Computed values

When the (010) surface of monoclinic PtNiCu2 (space group C2/m) (film thickness 3.9 Å) is calculated with PBEsol, the mean nearest-neighbour (NN) spacing is 2.454 Å, the height difference between the highest and lowest nuclei in the film is 2.581 Å and the shortest interatomic distance is 2.295 Å.

We ran PBEsol on the (010) surface of Al2GeSiO7 (space group Cm) (11.8 Å film) and found that its mean nearest-neighbour (NN) spacing is 1.716 Å, its height difference between the highest and lowest nuclei in the film is 10.88 Å and its shortest interatomic distance is 1.599 Å.

When the (001) surface of B1 ScN (film thickness 15.8 Å) is calculated with PBE, the mean nearest-neighbour (NN) spacing is 2.218 Å, the height difference between the highest and lowest nuclei in the film is 13.43 Å and the shortest interatomic distance is 2.180 Å.

We ran PBEsol on the (001) surface of orthorhombic ZrO2 (space group Pnma) (film thickness 9.7 Å) and found that its mean nearest-neighbour (NN) spacing is 1.990 Å, its height difference between the highest and lowest nuclei in the film is 8.168 Å and its shortest interatomic distance is 1.938 Å.

When the (11-20) surface of trigonal FeNiSe2 (space group P-3m1) (film thickness 5.4 Å) is calculated with PBEsol (remark: doubtful), the mean nearest-neighbour (NN) spacing is 2.277 Å, the height difference between the highest and lowest nuclei in the film is 3.730 Å and the shortest interatomic distance is 2.231 Å.

We ran PBEsol on the (11-20) surface of Mg2SSe (space group R-3m) (7.5 Å film) and found that its mean nearest-neighbour (NN) spacing is 2.483 Å, its height difference between the highest and lowest nuclei in the film is 6.104 Å and its shortest interatomic distance is 2.439 Å.

We ran PBEsol on the (110) surface of rock-salt InN (film thickness 9.8 Å) and found that its mean nearest-neighbour (NN) spacing is 2.246 Å, its height difference between the highest and lowest nuclei in the film is 8.143 Å and its shortest interatomic distance is 2.190 Å.

When the (11-20) surface of trigonal TaNb3Mo2 (space group P-3m1) (film thickness 4.6 Å) is calculated with PBEsol, the mean nearest-neighbour (NN) spacing is 2.621 Å, the height difference between the highest and lowest nuclei in the film is 2.267 Å and the shortest interatomic distance is 2.592 Å.